When a neutral N atom interacting with a neutral Ti atom in vacuum (lowest electronic state found, relative to the separate atoms) is calculated with scalar-relativistic Hartree-Fock (remark: not checked against measurements), the pair potential V(r) at r = 0.8 Å is 65.61 eV, the pair potential V(r) at r = 0.9 Å is 36.39 eV, the pair potential V(r) at r = 1 Å is 20.10 eV, the pair potential V(r) at r = 1.1 Å is 10.92 eV, the pair potential V(r) at r = 1.2 Å is 5.679 eV and the pair potential V(r) at r = 1.3 Å is 2.798 eV.